Computed values

Q: What does OFR2 give for NbNi2Al (P4/mmm)?
A: The formation enthalpy is -0.44 eV atom⁻¹.

Task: estimate the DFT-PBEsol result for CoCuBi3 (P63mc).
Answer: calculated electronic band gap 0.00 eV

Q: What does GW (G0W0 from HSE06) give for LaSeO (#64) (cell parameters taken from LaSO)?
A: The calculated electronic band gap is 1.91 eV.

Task: estimate the MEAM (force field) result for TiC (#194).
Answer: Voigt–Reuss–Hill shear modulus 146.8 GPa, Young's modulus (Voigt–Reuss–Hill average) 365.9 GPa, E − E_rocksalt -156.8 meV per atom, Poisson's ratio (Voigt–Reuss–Hill average) 0.246, polycrystalline longitudinal sound velocity 9.864 km s⁻¹ and polycrystalline shear wave velocity 5.727 km s⁻¹
Measurements on TiC (Fm-3m) find a Young's modulus of 430 GPa (298 K), a Poisson's ratio of 0.19 (ceramic, 298 K, hot-pressed, pulse echo overlap), a longitudinal speed of sound of 10.12 km/s (ceramic, ultrasonic pulse-echo) and a transverse speed of sound of 6.1 km/s (ceramic, 96% dense, pulse-echo ultrasonic). Measurements on TiC (cubic, Fm-3m) find a shear modulus of 182 GPa (polycrystal, 293 K).

Q: What does HSE06+D3 give for C₄Cl₄S₃ (#2) (-0.75% biaxial strain parallel to (001))?
A: The longest Cl–neighbour distance in the first coordination sphere is 2.034 Å and the lattice strain perpendicular to the (001) planes is 0.411 %.

Q: What does DFT-HSE06 give for Pb₂HgTe₂Cl₂ (#12) (remark: doubtful: it relaxed to a cell whose proportions differ from the given one's by over 8%)?
A: The calculated minimum direct band gap is 2.119 eV.

Q: What does MS2 give for TiPt₅P (#123) (+3% biaxial strain parallel to (001))?
A: The density of states within about 0.2 eV of the Fermi energy is 0.650 states/eV per atom.

Task: estimate the DFT-PBEsol result for RhNi₃Ag₂ (#38).
Answer: mean atomic volume 13.1 Å³ per atom

Task: estimate the DFT-HSE06 result for Cs3ScF6 (Fm-3m).
Answer: mean atomic volume 22.8 Å³ per atom

Q: What does Stillinger-Weber (force field) give for Zn2SeTe (P3m1) (remark: without LO-TO splitting)?
A: The maximum zone-center phonon frequency (no LO-TO splitting) is 319 1/cm.

Task: estimate the DFT-PBEsol result for Nb2RuMo (P4/mmm).
Answer: mean atomic volume 15.9 Å³ per atom

Task: estimate the PBEsol+DMFT result for Fe₂Co₃Ni₂ (#160).
Answer: calculated electronic band gap 0.00 eV

Q: What does DFT-r2SCAN give for Ba2SiS4 (Ama2)?
A: The conduction-band effective mass is 0.89 m₀.

Task: estimate the vdW-DF-C09 result for Sc₄NO₃ (#221).
Answer: bulk modulus K 200 GPa

Q: What does DFT-PBEsol give for FeCo₅Ga₆ (#71)?
A: The density of states within about 0.4 eV of the Fermi energy is 0.534 states/eV per atom.

Task: estimate the DFT-PBEsol result for AgPt (#123) (remark: doubtful).
Answer: average Fermi velocity 5.258 10⁵ m/s